* ScCuSe2 (space group P2/m), Sb substituting for Se (next to 2 Cu and 3 Sc), 1 in 16: DFT-r2SCAN (remark: doubtful: it includes the strain energy of another functional's geometry) substitution energy 2.67 eV
* Al1 Ir1 Mg1 Rh1 (space group No. 216), (110) face, 4.3 Å film: DFT-r2SCAN surface energy 2.09 J/m2
* Al1 B1 Ga2 N4 (space group No. 111), N(i)^0 defect, 32-atom cell: DFT-HSE06 largest shift of a host atom 0.682 Å
* BaZn2O3 (space group Immm): GAM energy of formation -1.56 eV/atom
* USbBi (space group P4/nmm), neutral Bi vacancy, 24-atom cell, from the pure elements: PET-OMat-S (machine-learned potential) defect formation energy 0.92 eV
* Pb3 S1 Se2 (space group No. 63): DFT-r2SCAN calculated band gap 0.19 eV
* TiSnSSe3 (space group Cm), sheet, 2 layers: HSE06+D3(BJ) (remark: doubtful) work function 6.04 eV
* As1 Ca1 Li1 (space group No. 62), (001) face, 3.9 Å film: DFT-r2SCAN electron affinity 1.55 eV
* Au1 Ga1 Zn4 (space group No. 123): DFT-HSE06 density of states within about 0.4 eV of the Fermi level 0.184 states/eV per atom
* UWB4 (space group Cmmm), Sr substituting for U, 1 in 4: r²SCAN-L (remark: doubtful) net spin moment of the cell 4.995 μB
* Ir1 Ti3 Zr2 (space group No. 166), Ta(Zr) defect, 1 in 8: DFT-HSE06 density of states within about 0.4 eV of the Fermi level 0.872 states/eV per atom
* F6 Ge1 Li1 Rb1 (space group No. 149): DFT-r2SCAN lattice constant a 5.132 Å, lattice constant c 6.080 Å, density 3.341 g/cm³, mean distance to the nearest neighbour 1.940 Å, shortest distance between two atoms 1.806 Å